Computed values

compound  symmetry  functional  result
rhombohedral ZnPtO₃  R3̄, No. 148  vdW-DF-cx  formation enthalpy -0.93 eV/atom
monoclinic K₂SrWO₅  C2, No. 5  r2SCAN  net magnetization 0.00 μB/atom